* OH-terminated amorphous SiO2 (4.1 groups/nm²) with Mo(CO)5* from Mo(CO)6 adsorption (CO given off as the byproduct), H2 adsorbed, 10 Pa gas pressure, 1.45 nm² cell: transition-state theory on rev-vdW-DF2//r2SCAN+rVV10 (remark: not checked against measurements; one patch of a glass that a learned potential made; the slab has a lower form) common logarithm of the fraction of sites occupied by the intact molecule at equilibrium at 250 °C, disregarding reactions -5.8